Computed values

DFT-HSE06 gives a Fe interstitial defect in α-quartz SiO2 (overall spin moment 3 μB when the defect charge is -1, 2 μB when it is -2, metastable arrangement when it is -1) (remark: a real capture probably passes through an excited state; such barriers missed their lab check, and real ones can be far lower) a classical electron trapping barrier from configuration-coordinate potential energy curves, defect charge -1 before capture of 0.01 eV and a Marcus electron-capture barrier, q = -1 of 0.00 eV. DFT-r2SCAN gives a H interstitial defect next to Se on a lattice site in c-Si (total magnetization (μB): 0 for q = +1, 1 for q = 0) (remark: depends on the cell's size; such barriers missed their lab check, and real ones can be far lower) a classical electron trapping barrier from configuration-coordinate potential energy curves, defect charge +1 before capture of 0.00 eV and a Marcus electron-capture barrier, q = +1 of 0.00 eV. HISS gives a S dopant on a Si site in 4H-SiC (Si(k) site, total magnetization 0 μ_B (q = +2) and 1 μ_B (q = +1)) (remark: the same atoms are lower as another defect; from an extrapolated curve; such barriers missed their lab check, and real ones can be far lower) a classical electron trapping barrier from configuration-coordinate potential energy curves, defect charge +2 before capture of 0.01 eV, a Marcus electron-capture barrier, q = +2 of 0.00 eV and a Marcus barrier for valence-band hole capture by the +1 charge state of 0.17 eV. DFT-HSE06 gives the vacancy in cubic diamond (C) (total magnetization (μB): 1 for q = +1, 0 for q = 0) (remark: the spin is unsure; may be a broken-symmetry spin state; such barriers missed their lab check, and real ones can be far lower) a classical hole-capture energy barrier from the crossing of the configuration-coordinate curves, initial charge 0 of 0.99 eV and a Marcus barrier for valence-band hole capture by the 0 charge state of 1.03 eV. DFT-HSE06 predicts that Ir on Al's site in alpha-Al2O3 (R-3c) (net spin 1 μB at charge -1 and 2 μB at charge -2) (remark: one charge is never the lowest (negative U); the spin is unsure; the carrier changes its orbital on the way; such barriers missed their lab check, and real ones can be far lower) has a classical electron trapping barrier from configuration-coordinate potential energy curves, defect charge -1 before capture of 0.10 eV and a Marcus electron-capture barrier, q = -1 of 0.09 eV. DD-r2SCAN predicts that Pd on Hf's site in monoclinic HfO2 (P21/c) (net spin 1 μB at charge -1 and 0 μB at charge -2, in a metastable form at charge -1) (remark: a lower electronic state was found; the carrier changes its orbital on the way; from an extrapolated curve; such barriers missed their lab check, and real ones can be far lower) has a classical electron trapping barrier from configuration-coordinate potential energy curves, defect charge -1 before capture of 0.87 eV. DD-r2SCAN predicts that an Al dopant on a Zr site in monoclinic ZrO2 (total magnetization (μB): 2 for q = +1, 1 for q = 0) (remark: the same atoms are lower as another defect; the host also self-traps holes; from an extrapolated curve; such barriers missed their lab check, and real ones can be far lower) has a classical hole-capture energy barrier from the crossing of the configuration-coordinate curves, initial charge 0 of 0.01 eV and a Marcus barrier for valence-band hole capture by the 0 charge state of 0.01 eV. DFT-HSE06 predicts that an Os dopant on a Si site in β-Si3N4 (total magnetization (μB): 1 for q = -3, 2 for q = -4) (remark: one charge is never the lowest (negative U); the spin is unsure; an unsure charge correction; such barriers missed their lab check, and real ones can be far lower) has a classical electron trapping barrier from configuration-coordinate potential energy curves, defect charge -3 before capture of 0.00 eV and a Marcus electron-capture barrier, q = -3 of 0.00 eV. HISS predicts that a vacancy on the In sublattice next to a Li dopant on a Zn site in ZnGaInO4 (P2/m) (cation-ordered structure, In site coordinated by 6 O, average distance 2.19 Å, total magnetic moment 2 μB for q = -2 and 1 μB for q = -3) (remark: one charge is never the lowest (negative U); the pair isn't bound at some charges; such barriers missed their lab check, and real ones can be far lower) has a classical electron trapping barrier from configuration-coordinate potential energy curves, defect charge -2 before capture of 0.07 eV, a Marcus electron-capture barrier, q = -2 of 0.09 eV and a Marcus barrier for valence-band hole capture by the -3 charge state of 0.09 eV. DD-r2SCAN predicts that a vacancy on the Al sublattice next to a Be dopant on an Al site in wurtzite AlN (total magnetization (μB): 0 for q = 0, 1 for q = -1) (remark: the spin is unsure; may be a broken-symmetry spin state; from an extrapolated curve; such barriers missed their lab check, and real ones can be far lower) has a classical hole-capture energy barrier from the crossing of the configuration-coordinate curves, initial charge -1 of 0.55 eV. DFT-r2SCAN gives a vacancy on the O sublattice next to a vacancy on the O sublattice in wurtzite ZnO (P63mc) (total magnetization (μB): 1 for q = +1, 0 for q = 0) (remark: one charge is never the lowest (negative U); the pair isn't bound at some charges; such barriers missed their lab check, and real ones can be far lower) a classical electron trapping barrier from configuration-coordinate potential energy curves, defect charge +1 before capture of 0.02 eV, a Marcus electron-capture barrier, q = +1 of 0.01 eV, a classical hole-capture energy barrier from the crossing of the configuration-coordinate curves, initial charge 0 of 0.02 eV and a Marcus barrier for valence-band hole capture by the 0 charge state of 0.02 eV. HISS gives a Rh interstitial defect in α-GaN (total magnetization (μB): 1 for q = +2, 2 for q = +1) (remark: such barriers missed their lab check, and real ones can be far lower) a classical electron trapping barrier from configuration-coordinate potential energy curves, defect charge +2 before capture of 0.57 eV, a Marcus electron-capture barrier, q = +2 of 0.54 eV and a Marcus barrier for valence-band hole capture by the +1 charge state of 0.18 eV. DFT-HSE06 gives a Cr dopant on a Ga site in zinc blende GaAs (total magnetization (μB): 2 for q = +1, 3 for q = 0) (remark: may be a broken-symmetry spin state; from an extrapolated curve; such barriers missed their lab check, and real ones can be far lower) a classical electron trapping barrier from configuration-coordinate potential energy curves, defect charge +1 before capture of 2.02 eV. DD-r2SCAN predicts that an As dopant on an O site in β-Ga2O3 (O site type: 3 × Ga at mean 1.87 Å, spin polarization 0 μB at q = +1 and 1 μB at q = 0, metastable minimum used for q = 0) (remark: one charge is never the lowest (negative U); the host also self-traps holes; such barriers missed their lab check, and real ones can be far lower) has a classical hole-capture energy barrier from the crossing of the configuration-coordinate curves, initial charge 0 of 2.17 eV. HISS predicts that Cu on In's site in bixbyite In2O3 (Ia-3) (on the In site with 6 O neighbours at a mean 2.19 Å, net spin 2 μB at charge 0 and 1 μB at charge -1, in a metastable form at charge 0) (remark: the host also self-traps holes; from an extrapolated curve; such barriers missed their lab check, and real ones can be far lower) has a classical hole-capture energy barrier from the crossing of the configuration-coordinate curves, initial charge -1 of 0.08 eV. DFT-r2SCAN gives a Hg dopant on a Si site in zinc blende SiGe (chemically ordered alloy, total spin moment of 2 μ_B in the 0 charge state and 1 μ_B in the -1 charge state) (remark: the spin is unsure; the carrier changes its orbital on the way; from an extrapolated curve; such barriers missed their lab check, and real ones can be far lower) a classical electron trapping barrier from configuration-coordinate potential energy curves, defect charge 0 before capture of 0.93 eV and a classical hole-capture energy barrier from the crossing of the configuration-coordinate curves, initial charge -1 of 0.33 eV. DFT-r2SCAN gives Fe on Ge's site in diamond-cubic Ge (Fd-3m) (net spin 2 μB at charge 0 and 3 μB at charge -1, in a metastable form at charge -1) (remark: the spin is unsure; may be a broken-symmetry spin state; a lower electronic state was found; depends on the cell's size; the carrier changes its orbital on the way; from an extrapolated curve; such barriers missed their lab check, and real ones can be far lower) a classical electron trapping barrier from configuration-coordinate potential energy curves, defect charge 0 before capture of 0.19 eV and a classical hole-capture energy barrier from the crossing of the configuration-coordinate curves, initial charge -1 of 0.05 eV.